Simulation summary

## NaLi2As in R3m
HSE06 results
calculated VBM–CBM gap: 0.95 eV

## TiNiSi4 in P4/mmm, No. 123, -0.8% biaxial strain parallel to (100)
LDA results
calculated VBM–CBM gap: 0.00 eV

## CaMg3Te4 in Pm-3m, No. 221
GLLB-SC results
calculated VBM–CBM gap: 1.64 eV

## CaLa2Se3 in P-3m1, No. 164
HSE06 results
calculated VBM–CBM gap: 0.00 eV